{"formula": "Ca2N2S", "sg": "C2/c, #15", "case": "ε_[010] = +1.6%, uniaxial", "xc": "DFT (r2SCAN)", "longest Ca–neighbour distance in the first coordination sphere [Å]": 2.940, "average transverse strain [%]": -0.353}
{"formula": "Ba2Ca2Au4As3P", "sg": "Cm, #8", "case": "at 2 GPa", "xc": "DFT (r2SCAN)", "longest Ca–neighbour distance in the first coordination sphere [Å]": 3.240, "ΔV/V_0 [%]": -3.067}